Calculated properties

IrF4 (P2_1/c) / r2SCAN+rVV10 shifted to the HSE06 gap / refractive index at 589 nm at 54° to the c axis 2.21 / n (E ∥ b, λ = 589 nm) 3.22 / index of refraction at 25° to the a-axis for a wavelength of 589 nm 2.95
CaTi4As6O24 (R-3) / HSE06 hybrid DFT / calculated band-gap energy 4.86 eV
Ir4TaLa2Si3 (P-4m2) / r2SCAN meta-GGA / absorption cross section per particle volume (C_abs/V) for a small sphere immersed in water, 400 to 700 nm 11 μm²/μm³ / absorption cross section per particle volume (C_abs/V) for a small sphere immersed in water, 700 to 1350 nm 5.7 μm²/μm³
C13H13CuN3O3 (P21) / r2SCAN+rVV10 shifted to the HSE06 gap / E_onset (direct absorption, α = 1/μm) 3.06 eV / calculated absorption onset relative to the band gap 0.04 eV / E_onset (direct absorption, α = 10/μm) 4.83 eV / α_direct at λ = 589 nm 0.00 per μm / theoretical maximum power conversion efficiency of a 0.5 μm thick solar cell from direct absorption 2.7 %